First-principles data

ClF5Sn2 [I4mm, No. 107] was studied in evGW0@PBEsol, where its computed bandgap energy equals 5.1 eV. Within LDA, C2H3CuClN [P21/m, No. 11] is found to have a volume per atom of 11 Å³ per atom. F6LiMoNa2 [Fm-3m, No. 225] was studied in r²SCAN+D3(BJ), where its volume per atom equals 12 Å³ per atom. Within rVV10, TaNbSi2C4 [P3m1] (remark: doubtful: it includes the strain energy of another functional's geometry) is found to have a formation energy from the elements of 0.0 eV/atom.